Computed values

According to PBE, for the best-conducting or the mean polarisation, LiMgPd2Sb2 (space group P-4m2, #115) (wavelength: 633, thickness: 10) has an energy ħω_pl of the lowest plasma resonance (highest-conductivity or mean polarisation) of 2.33 eV. At the r2SCAN, for the best-conducting or the mean polarisation level, PtAuAl4 (space group P4/mmm, #123) shows an energy ħω_pl of the lowest plasma resonance (highest-conductivity or mean polarisation) of 2.73 eV. According to PBEsol, for the best-conducting or the mean polarisation, PdBeSi (space group F-43m, #216) (wavelength: 532, thickness: 10) has an energy ħω_pl of the lowest plasma resonance (highest-conductivity or mean polarisation) of 3.05 eV. According to r2SCAN, for the best-conducting or the mean polarisation, PdAsS (space group Pca2_1, #29) (remark: above a zero of ε1 at 0.96 eV that is too damped to count) has an energy ħω_pl of the lowest plasma resonance (highest-conductivity or mean polarisation) of 20.31 eV. At the r2SCAN+rVV10, for the best-conducting or the mean polarisation level, LaRh3Ga2 (space group P6/mmm, #191) (wavelength: 633, thickness: 10) shows an energy ħω_pl of the lowest plasma resonance (highest-conductivity or mean polarisation) of 7.51 eV. At the r2SCAN+rVV10, for the best-conducting or the mean polarisation level, Na2PdCl5 (space group C2/m) (wavelength: 633, thickness: 10) shows an energy ħω_pl of the lowest plasma resonance (highest-conductivity or mean polarisation) of 2.57 eV and a photon energy for an interband contribution of 1 to the imaginary permittivity (light polarized along the best-conducting direction or polarization-averaged) of 7.30 eV. At the r2SCAN, for the best-conducting or the mean polarisation level, YScSe2 (space group R-3m) shows an energy ħω_pl of the lowest plasma resonance (highest-conductivity or mean polarisation) of 2.69 eV. According to r2SCAN+rVV10, for the best-conducting or the mean polarisation, B2 MgTl has an energy ħω_pl of the lowest plasma resonance (highest-conductivity or mean polarisation) of 2.27 eV. At the r2SCAN, for the best-conducting or the mean polarisation level, MgPt (space group P4/mmm, #123) (wavelength: 633, thickness: 10) shows an energy ħω_pl of the lowest plasma resonance (highest-conductivity or mean polarisation) of 16.02 eV. At the r2SCAN+rVV10, for the best-conducting or the mean polarisation level, MgIn2Te3 (space group Immm, #71) shows an energy ħω_pl of the lowest plasma resonance (highest-conductivity or mean polarisation) of 1.55 eV. According to r2SCAN, for the best-conducting or the mean polarisation, LiIn3 (space group P6_3/mmc, #194) has an energy ħω_pl of the lowest plasma resonance (highest-conductivity or mean polarisation) of 11.32 eV. At the r2SCAN, for the best-conducting or the mean polarisation level, YMg2Pt (space group Fm-3m, #225) shows an energy ħω_pl of the lowest plasma resonance (highest-conductivity or mean polarisation) of 13.77 eV. At the PBEsol, for the best-conducting or the mean polarisation level, Na2Au (space group I4/mcm, #140) (wavelength: 633, thickness: 10) shows an energy ħω_pl of the lowest plasma resonance (highest-conductivity or mean polarisation) of 7.07 eV. According to r2SCAN, for the best-conducting or the mean polarisation, Mg5Hg3Sb (space group P63/mcm) has an energy ħω_pl of the lowest plasma resonance (highest-conductivity or mean polarisation) of 11.59 eV. At the r2SCAN, for the best-conducting or the mean polarisation level, Y5HfCu6Si6 (space group P-31m, #162) (remark: above a zero of ε1 at 0.69 eV that is too damped to count) shows an energy ħω_pl of the lowest plasma resonance (highest-conductivity or mean polarisation) of 15.32 eV. According to r2SCAN, for the best-conducting or the mean polarisation, Nb5Ga3 (space group I4/mcm, #140) (remark: above a zero of ε1 at 1.99 eV that is too damped to count) has an energy ħω_pl of the lowest plasma resonance (highest-conductivity or mean polarisation) of 20.15 eV.